Calculated properties

At the r2SCAN meta-GGA level, Bi segregated at the Σ5 (310)[001] symmetric tilt grain boundary in fcc Cu (one impurity atom per 0.81 nm²) (remark: not checked against measurements) shows an energy change on moving the solute from a substitutional site in bulk Cu to its most stable site on either fracture surface of -3.27 eV.
At the r2SCAN meta-GGA level, Zr at the coincidence interface of Cu(111) with β-Si3N4(0001) (one solute atom per 0.50 nm², matched at 9:1 surface cells, rotated by 0°, Si3N4 strained by -0.3% and -0.3%) (remark: not checked against measurements; an idealized interface, with no sites tried inside the Si3N4; the conductor would break within itself first; the fracture surfaces are metastable; includes a transfer of charge that parted faces wouldn't have) shows an E_seg^FS, solute from a bulk substitutional site in Cu to the Si3N4 fracture surface (negative = binding) of -2.52 eV.
According to r2SCAN meta-GGA, Cl at the coincidence-site-lattice (CSL) interface of Cu(111) and trigonal Ta2N(0001) with Ta termination (interfacial solute density of one atom per 0.72 nm², 13:9 surface cells in coincidence at 13.9°, Ta2N side strained by -1.2% and -1.2%) (remark: not checked against measurements; an idealized interface, with no sites tried inside the Ta2N; the conductor would break within itself first) has a solute free-surface segregation energy, Cu fracture surface vs bulk Cu substitutional site (negative if favourable) of -3.82 eV.
According to r2SCAN meta-GGA, Al at the Cu/rock-salt TaN coincidence interface (Cu(111) ∥ TaN(111), Ta-terminated) (interfacial solute density of one atom per 0.72 nm², 13:9 surface cells in coincidence at 13.9°, TaN side strained by -2.3% and -2.3%) (remark: not checked against measurements; an idealized interface, with no sites tried inside the TaN; the partner has distorted; the conductor would break within itself first) has a solute free-surface segregation energy, Cu fracture surface vs bulk Cu substitutional site (negative if favourable) of -0.17 eV.
According to r2SCAN meta-GGA, Ni at the coincidence interface of Cu(111) with Ru(0001) (one solute atom per 0.72 nm², matched at 13:12 surface cells, rotated by 16.1°, Ru strained by -2.7% and -2.7%) (remark: not checked against measurements; an idealized interface, with no sites tried inside the Ru; the conductor would break within itself first) has a solute free-surface segregation energy, Cu fracture surface vs bulk Cu substitutional site (negative if favourable) of 0.04 eV.